Computed values

Q: What does GGA-PBEsol give for tetragonal CdZnAg2Au4 (space group I4/mmm) (remark: doubtful: the cell and its end members may not have kept one structure)?
A: The Au2AgZn–Au2AgCd mixing energy (P4/mmm endmembers as reference) is 18.61 meV atom⁻¹.